Simulation summary

According to DFT (r2SCAN), the molybdenum nickel arsenide MoNiAs₂ (No. 11) has a ρ of 8.30 g/cm³, a decomposition energy ΔEd (compound minus competing phases) of 40 meV per atom, a cohesion energy of 4.28 eV atom⁻¹ and a N(EF) of 0.52 per eV per atom.

At the DFT (r2SCAN) level, the lithium copper arsenide Li₂CuAs (No. 194) shows a ρ of 4.08 g/cm³, a cohesion energy of 2.96 eV atom⁻¹ and a N(EF) of 0.14 per eV per atom.

At the DFT (r2SCAN) level, the Co-Al compound CoAl₂ (No. 227) shows a ρ of 4.79 g/cm³, a decomposition energy ΔEd (compound minus competing phases) of 45 meV per atom, a cohesion energy of 4.36 eV atom⁻¹ and a N(EF) of 0.50 per eV per atom.

At the DFT (PBE) level, CrB3O6 (Ibam) shows a ρ of 3.60 g/cm³ and a cohesion energy of 6.42 eV atom⁻¹.

At the DFT (r2SCAN) level, CsRbB₁₁C (No. 99) shows a ρ of 3.75 g/cm³, a decomposition energy ΔEd (compound minus competing phases) of 65 meV per atom, a cohesion energy of 5.50 eV atom⁻¹ and a N(EF) of 0.16 per eV per atom.

At the DFT (r2SCAN) level, Lu4B2O9 (P21/c) shows a ρ of 8.48 g/cm³, a decomposition energy ΔEd (compound minus competing phases) of 26 meV per atom and a cohesion energy of 7.17 eV atom⁻¹.

At the DFT (r2SCAN) level, the lutetium beryllium oxide Lu₂BeO₄ (No. 70) shows a ρ of 8.63 g/cm³, a decomposition energy ΔEd (compound minus competing phases) of 146 meV per atom and a cohesion energy of 6.87 eV atom⁻¹.

At the r²SCAN+rVV10 level, Ca₂CuO₂Br₂ (No. 139) shows a ρ of 4.38 g/cm³, a decomposition energy ΔEd (compound minus competing phases) of -16 meV per atom and a cohesion energy of 4.66 eV atom⁻¹.

At the DFT (r2SCAN) level, the potassium manganese nitride K₃MnN₃ (No. 12) shows a ρ of 2.88 g/cm³ and a cohesion energy of 3.19 eV atom⁻¹.

According to r²SCAN+rVV10, the cesium platinum scandium sulfide Cs₃Pt₂Sc₃S₁₀ (No. 8) has a ρ of 4.37 g/cm³ and a cohesion energy of 4.70 eV atom⁻¹.

At the DFT (r2SCAN) level, the Mg-Ag compound Mg₅Ag (No. 140) shows a ρ of 2.83 g/cm³, a decomposition energy ΔEd (compound minus competing phases) of 105 meV per atom, a cohesion energy of 1.89 eV atom⁻¹ and a N(EF) of 0.35 per eV per atom.

According to DFT (r2SCAN), the potassium uranium vanadium oxide KUVO₆ (No. 67) has a ρ of 3.94 g/cm³, a decomposition energy ΔEd (compound minus competing phases) of 48 meV per atom and a cohesion energy of 5.99 eV atom⁻¹.

According to r²SCAN+D4, SiI₃F₅ (No. 8) has a ρ of 3.61 g/cm³ and a decomposition energy ΔEd (compound minus competing phases) of 82 meV per atom.

At the r²SCAN+rVV10 level, Ba3MnO4 (R-3c) shows a ρ of 5.91 g/cm³ and a cohesion energy of 5.28 eV atom⁻¹.

At the DFT (PBE) level, the La-Ir-Al compound LaIrAl (No. 129) shows a ρ of 9.04 g/cm³, a cohesion energy of 5.79 eV atom⁻¹ and a N(EF) of 0.81 per eV per atom.

At the DFT (r2SCAN) level, the sodium iron zinc arsenide NaFe₂Zn₂As₃ (No. 13) shows a ρ of 5.35 g/cm³, a decomposition energy ΔEd (compound minus competing phases) of 32 meV per atom, a cohesion energy of 3.00 eV atom⁻¹ and a N(EF) of 0.03 per eV per atom.

According to DFT (r2SCAN), Mg2Rh3Bi (P-3m1) has a ρ of 9.79 g/cm³, a cohesion energy of 4.10 eV atom⁻¹ and a N(EF) of 0.40 per eV per atom.

According to DFT (r2SCAN), the lithium cadmium phosphide LiCdP (No. 62) has a ρ of 4.34 g/cm³, a decomposition energy ΔEd (compound minus competing phases) of 48 meV per atom and a cohesion energy of 2.53 eV atom⁻¹.

According to DFT (r2SCAN), NaSbTe2 (Fdd2) has a ρ of 5.05 g/cm³, a decomposition energy ΔEd (compound minus competing phases) of -29 meV per atom and a cohesion energy of 2.58 eV atom⁻¹. Measurements on NaSbTe2 (cubic, Fm-3m) find a density of 5.24 g/cm³ (X-ray density, metastable, quenched).

At the DFT (r2SCAN) level, the beryllium manganese oxide BeMn₃O₄ (No. 215) shows a ρ of 4.52 g/cm³, a decomposition energy ΔEd (compound minus competing phases) of 61 meV per atom and a cohesion energy of 5.22 eV atom⁻¹.

At the DFT (r2SCAN) level, the potassium manganese nickel phosphide KMnNi₂P₂ (No. 164) shows a ρ of 4.52 g/cm³, a decomposition energy ΔEd (compound minus competing phases) of 47 meV per atom, a cohesion energy of 3.93 eV atom⁻¹ and a N(EF) of 0.34 per eV per atom.

According to r²SCAN+rVV10, InSiI₅ (No. 67) has a ρ of 4.01 g/cm³, a decomposition energy ΔEd (compound minus competing phases) of 145 meV per atom and a cohesion energy of 2.46 eV atom⁻¹.

According to r²SCAN+rVV10, palladous chloride (PdCl₂) (No. 66) has a ρ of 4.47 g/cm³, a decomposition energy ΔEd (compound minus competing phases) of 85 meV per atom and a cohesion energy of 2.98 eV atom⁻¹. Experimentally, PdCl2 (orthorhombic, Pnnm) has a density of 4 g/cm³ (291 K). Experimentally, PdCl2 (phase not stated) has a cohesive energy of 2.83 eV per atom (heats of formation).

At the r²SCAN+U level, Mn₇SiO₁₂ (No. 137) shows a ρ of 4.78 g/cm³ and a decomposition energy ΔEd (compound minus competing phases) of 21 meV per atom. Experiment gives Mn7SiO12 (braunite, I41/acd) a density of 4.76 g/cm³.